| crystal | symmetry | system | method | remark | result |
|---|---|---|---|---|---|
| tetragonal Cr8InGa | P4/n | 2 + 2 superlattice | PET-OMat-S (machine-learned potential) | - | shear modulus (Hill average) 77.88 GPa; Young's modulus (Hill average) 205.4 GPa; Poisson's ratio (Hill average) 0.319; longitudinal speed of sound in a polycrystal 6.098 km/s; transverse speed of sound in a polycrystal 3.144 km/s; elastic Debye temperature 449.8 K |
| hexagonal IrGe | P6_3/mmc | - | PET-OMat-S (machine-learned potential) | - | bulk modulus 183 GPa |
| CaYPd4Si2P2 | P4mm | 1 + 1 superlattice | r2SCAN | doubtful: the k-mesh, or the interpolation on it, may be too coarse | density of states within about 0.4 eV of the Fermi level 0.397 states/eV per atom |
| orthorhombic SiGeO4 | P222_1 | 2 + 2 superlattice | PBEsol | - | volume 15 Å³/atom |
| monoclinic Pb3SnSe2Te2 | Cm | - | r2SCAN | - | onset of strong absorption (10 per μm) 1.379 eV; reflectance at 589 nm 58.77 %; refractive index at 589 nm 6.006; extinction coefficient at 589 nm 3.031; refractive index at 193 nm 1.098; extinction coefficient at 193 nm 1.483 |
| trigonal HfSnTe4 | P3m1 | 2 + 2 superlattice | SOGGA | - | density of states within about 0.4 eV of the Fermi level 0.439 states/eV per atom |
| trigonal Ru3AsP | P3m1 | 1 + 1 superlattice | r2SCAN | - | formation energy -0.3 eV/atom |
| ZnHfO3 | R3c | - | SevenNet-0+D3(BJ) (machine-learned potential) | - | formation energy -2.7 eV/atom |